rev-vdW-DF2//r2SCAN+rVV10 predicts that the reaction O-H* + Zn(iPr)2 → O-Zn(iPr)* + C3H8 (first ligand exchange) on hexagonal wurtzite ZnO(0001) surface hydroxylated with 5.6 bridge-bonded OH per nm² (1.08 nm² cell) (remark: not checked against measurements; the polar slab has an unscreened field) has an adsorption energy before reaction (negative if bound) of -0.93 eV, a reaction energy from separated reactants to separated products of -1.49 eV, a reaction energy ΔE, separated reactants → adsorbed products (before desorption) of -1.83 eV and a desorption energy of the gas-phase product of 0.34 eV.
HSE06-D3(BJ)//r2SCAN+rVV10 predicts that the reaction AsH2C(CH3)3(g) → AsHC(CH3)3* + H* (dissociative adsorption) at two top atoms that face each other across a trough (bare Si and bare Si) on otherwise H-covered Si(110) (1.25 nm² cell) (remark: not checked against measurements; that state lies past the path's highest saddle) has an adsorption energy before reaction (negative if bound) of -1.42 eV.